Simulation summary

Task: estimate the HSE06 result for O6 Te1 W1 (R-3).
Answer: median optical excitation energy 6.866 eV

Task: estimate the vdW-DF-cx result for FeIr6Pt (P4/mmm).
Answer: DOS within ~0.4 eV of EF 1.189 states/eV per atom, near-EF spin polarization 12.85 % and highest spin moment of any atom 1.781 μ_B

Task: estimate the HSE06 result for Ga substituting for Al (site 2 of 5) in InAl5P2Sb4 (Cm) (10% Ga).
Answer: length of lattice vector a 18.50 Å, lattice constant b 4.236 Å, length of lattice vector c 8.503 Å, average bond length at the dopant site (4 nearest neighbors) 2.597 Å and ΔV_atom/V_atom 0.012 %

Task: estimate the PBEsol result for Al1 La1 O6 Ru2 (Pmn21).
Answer: DOS within ~0.4 eV of EF 0.611 states/eV per atom, Voigt–Reuss–Hill shear modulus 71.11 GPa, isotropic Young's modulus in the Voigt–Reuss–Hill (VRH) scheme 192.4 GPa, νH 0.353, polycrystalline longitudinal sound velocity 6.619 km/s and transverse wave speed cT in a polycrystalline solid 3.153 km/s